Calculated properties

formula, space group, functional, calculated smallest direct gap [eV]
orthorhombic caesium lead bromide, -, PBE, 2.99
ordered BiI1.5Cl1.5, "Fdd2, orthorhombic", LDA, 2.50